r2SCAN meta-GGA run on H at the Σ27(115)[11̄0] STGB in fcc Cu, one impurity atom per 1.00 nm² (remark: this method missed its lab check) finished: E_seg,min (from a bulk Cu interstitial site, negative if bound) = -0.14 eV